Compound	Symmetry	System	Theory	Result	experiment
vacancy-ordered double perovskite Cs₂SnI₆	-	-	r2SCAN+rVV10	net magnetization 0.00 μB per atom	-
6H-GaP	P63mc	(11-20) surface	r²SCAN	surface energy per unit area 0.87 J/m²	GaP (zinc-blende, F-43m): surface energy = 1.9 J/m² ((110) face)
Na3Cu3SeS2	Pmmn	-	r2SCAN+rVV10	V/N 17.0 Å^3/atom	-
BaScSb₂	P2₁/c	-	optB86b-vdW	E_form -0.99 eV per atom	-
BaMg3GeN4	Cm	-	HSE06	calculated minimum direct band gap 2.72 eV	-
CsHgAlTe₃	P2₁/c	temperature: 300	Boltzmann equation in r2SCAN	directionally averaged lattice thermal conductivity κL at room temperature from the r2SCAN phonon BTE 0.22 W/m-K; worst-direction phonon thermal conductivity kph at room temperature (Boltzmann transport, r2SCAN) 0.14 W/m-K; κL anisotropy (max/min) at room temperature from the r²SCAN phonon BTE 2.51; mean relative phonon linewidth at room temperature (r2SCAN) 4.6 %; wave-like tunneling fraction of the lattice thermal conductivity at room temperature calculated with r2SCAN 32 %	-
CuSi2BS6	I-42d	-	r2SCAN+rVV10	net magnetization 0.00 μB per atom	-
Be₄Ti₅B₈O₂₆	I4̄	-	r2SCAN+U	G-modulus 132 GPa; modulus of elasticity in tension 333 GPa	-
Zr₅AlSi₂N	Cmcm	-	r²SCAN	calculated E_gap 0.00 eV	-
Mg2PdAgGeSb	I212121	-	r2SCAN+rVV10	B0 81 GPa	-
Pd₂InSn	Fm3̄m	-	r²SCAN	G-modulus 25 GPa; modulus of elasticity in tension 70 GPa	-
Hf₄C₃N	Pm3̄m	-	r²SCAN	D_calc 12.94 g cm⁻³; decomposition energy ΔEd (compound minus competing phases) 2 meV/atom; cohesive energy per atom 8.03 eV per atom; total DOS at the Fermi energy 0.16 per eV per atom	-
LiPtTe2	P-3m1	-	r2SCAN+rVV10	E_form -0.54 eV per atom	-
Bi₄PdTe₃	R3m	-	r2SCAN+rVV10	E_form -0.16 eV per atom	-
Sb₂Te₃	C2/m	temperature: 600, bands: hse06, carriers: electrons, doping: 19	phonons at Γ and the response to a field (r2SCAN+rVV10)	DC dielectric constant specified in the AMSET settings 81.1; effective polar phonon frequency in energy units 15 meV	-
In₅Te₆	C2/m	-	Ziman's formula (on r2SCAN's electron-phonon coupling, with PBEsol's spin-orbit correction)	temperature coefficient of the phonon-limited resistivity at room temperature (r2SCAN, with any spin-orbit correction) 0.342 % per K	-
NaPb₂LaSe₄	Imma	-	r²SCAN	V/N 29.1 Å^3/atom	-
IrBe₂Al (331) surface	Fm3̄m	-	PBEsol	surface energy per unit area 1.64 J/m²	-
Gd₅Zn₂As₃O₅	P3m1	-	LAK	D_calc 7.47 g cm⁻³	-
Sc3WMo2C6	Cm	-	r²SCAN	E_form -0.48 eV per atom	-
TlGa₃Al₄I₁₆	P2	-	r²SCAN	V/N 42.2 Å^3/atom	-
Mg₂In₂SeS₄	P3̄m1	-	r2SCAN+rVV10	G-modulus 20 GPa; modulus of elasticity in tension 53 GPa	-
Sr₂N	R3̄m	-	optB86b-vdW	E_form -0.69 eV per atom	-
KN₃H	P1	-	HSE06	calculated minimum direct band gap 4.25 eV; D_calc 1.54 g cm⁻³; decomposition energy ΔEd (compound minus competing phases) 34 meV/atom	-